Computed values

r2SCAN+rVV10 gives a surface N atom (bonded to 2 H and Si, and to Zr of the adsorbate; donating an H bond to N; level with the adsorbate-free surface's top heavy atom) beside intact adsorbed ZrCl4 on β-Si3N4(0001) termination carrying 6.0 NH2 + 6.0 NH per nm² (adsorbed at a surface density of 0.67 × 10¹⁴ per cm²) a distance from N to its nearest bonded H neighbour of 1.02 Å, a maximum N–H bond length of 1.03 Å, a N-Si bond distance of 1.80 Å, a surface–adsorbate N–Zr bond length of 2.38 Å and a d(H···N) of the donated H-bond of 1.96 Å.